Calculated properties

We ran r2SCAN+rVV10 on monoclinic KB$_5$O$_7$(OH)$_2$·H$_2$O (No. 14) and found that its energy per unit area required to peel a layer from the bulk is 37.8 meV Å⁻², its exfoliation energy per atom is 39 meV per atom, its monolayer ionization potential is 7.30 eV and its electron affinity (EA) of a single layer is 0.85 eV.
When Mg on the Sc site (MgSc) in rhombohedral ZrIn$_3$Sc$_3$Se$_8$ (No. 166) is calculated with hybrid DFT (HSE06), the (0/-1) level relative to the valence band maximum is 0.00 eV and the (0/-1) level's depth below the conduction band minimum is 0.29 eV.